Calculated properties

crystal & space group & system & method & ΔE relative to the Imm2 ordered structure (29% unlike pairs) [meV/atom] \\
\hline
ordered HgS$_{0.4}$Se$_{0.4}$Te$_{0.2}$ & I$\bar{4}$m2 & Imm2 configuration, 57% heteroatomic pairs & GGA-PBEsol & -1.222 \\
In$_7$P$_5$As$_2$ & Imm2 & Imm2 configuration, 43% heteroatomic pairs & GGA-PBEsol & 0.220 \\